Task: estimate the LAK on r2SCAN geometries result for an O atom (bonded to 1 In and 2 Ga; 3.30 Å from the defect) at an O vacancy with one H 2.6 Å away (charge -1; as H on metal; the missing O was bonded to 2 In and 1 Ga; the metals nearest to the vacant site are In at 1.4 Å, In at 1.9 Å, Ga at 2.2 Å, In at 3.4 Å and In at 3.4 Å) in a-InGaO (In:Ga = 2:1) (remark: such values missed their lab check; a learned potential made the glass; metals trap two of the electrons, and in HSE06 such forms are almost never as stable as charge +1).
Answer: C_Q (e²qQ/h) of ¹⁷O 4.94 MHz

Task: estimate the HSE06 on r2SCAN geometries result for an O atom (bonded to 2 In and 1 Ga; 2.53 Å from the defect) at interstitial H (charge -1; as H on metal; nearest metals Ga at 1.7 Å, Ga at 1.8 Å, Ga at 2.6 Å, Zn at 2.7 Å and In at 3.1 Å) in a-InGaZnO (In:Ga:Zn = 1:4:1) (remark: such values missed their lab check; a learned potential made the glass; usually not the lowest form at this charge).
Answer: C_Q (e²qQ/h) of ¹⁷O 4.89 MHz

Q: What does r²SCAN give for an O atom (bonded to 1 Ga and 3 Zn at 1.93 to 2.16 Å) in a-GaZnO (Ga:Zn = 1:1) (pristine, quenched model 8) (remark: such values missed their lab check; a learned potential made the glass)?
A: The C_Q (e²qQ/h) of ¹⁷O is 4.40 MHz and the ηQ is 0.51.

Q: What does r²SCAN give for an O atom (bonded to 3 In and 1 Ga; 3.66 Å from the defect) at an O vacancy (charge +2; the missing O was bonded to 2 In, 1 Ga and 1 Zn; nearest metals In at 2.5 Å, Zn at 2.5 Å, In at 2.6 Å, Ga at 3.1 Å and Ga at 3.1 Å) in amorphous In-Ga-Zn oxide (In:Ga:Zn = 3:2:1) (remark: such values missed their lab check; a learned potential made the glass)?
A: The C_Q (e²qQ/h) of ¹⁷O is -1.88 MHz and the ηQ is 0.60.

Q: What does r²SCAN give for an O atom (neighbours Ga at 1.85 Å (which has 4 O), Ga at 1.91 Å (3 O), Zn at 1.94 Å (4 O); 3.21 Å from the defect) at an O vacancy (charge 0; the missing O was bonded to 3 Ga; nearest metals Ga at 1.4 Å, Ga at 1.7 Å, Ga at 2.4 Å, Zn at 3.4 Å and Zn at 3.7 Å) in a-GaZnO (Ga:Zn = 1:2) (remark: such values missed their lab check; a learned potential made the glass; includes a lasting rearrangement of the glass)?
A: The C_Q (e²qQ/h) of ¹⁷O is 5.72 MHz and the ηQ is 0.62.

Q: What does r²SCAN give for an O atom (bonded to 3 Ga at 1.85 to 1.91 Å) in a-GaZnO (Ga:Zn = 5:1) (pristine, quenched model 8) (remark: such values missed their lab check; a learned potential made the glass)?
A: The C_Q (e²qQ/h) of ¹⁷O is 6.38 MHz and the ηQ is 0.34.

Q: What does HSE06 on r2SCAN geometries give for an O atom (bonded to 1 In and 2 Ga at 1.83 to 2.18 Å) (the lower in coupling of 2 such) in a-InGaZnO (In:Ga:Zn = 2:3:1) (pristine, quenched model 7) (remark: such values missed their lab check; a learned potential made the glass)?
A: The C_Q (e²qQ/h) of ¹⁷O is 3.21 MHz.

Q: What does r²SCAN give for an O atom (bonded to 1 In and 2 Ga; 3.48 Å from the defect) at interstitial H (charge +1; as a hydroxyl; nearest metals Ga at 2.5 Å, Ga at 2.6 Å, In at 2.8 Å, Ga at 2.8 Å and In at 2.9 Å) in a-InGaO (In:Ga = 1:5) (remark: such values missed their lab check; a learned potential made the glass)?
A: The C_Q (e²qQ/h) of ¹⁷O is 4.85 MHz and the ηQ is 0.81.

Task: estimate the LAK on r2SCAN geometries result for an O atom (bonded to 2 In and 1 Ga; to 2 In and 2 Ga without the defect; 3.37 Å from the defect) at an O vacancy (charge +2; the missing O was bonded to 3 Ga; nearest metals Ga at 1.9 Å, Ga at 2.1 Å, Ga at 2.4 Å, Ga at 3.1 Å and In at 3.3 Å) in a-InGaO (In:Ga = 1:2) (remark: such values missed their lab check; a learned potential made the glass).
Answer: C_Q (e²qQ/h) of ¹⁷O 3.87 MHz